Calculated properties

At the r2SCAN level, Ca on Si's site in 4H-SiC in P63mc (4H polytype, quasi-cubic (k) Si site, charge -2) shows a displacement of Ca from the lattice site of 0.05 Å. At the r2SCAN level, Ca on Si's site in zinc-blende GeSi in F-43m (ordered model, charge -2, Ca relaxed off the site) shows a displacement of Ca from the lattice site of 0.94 Å.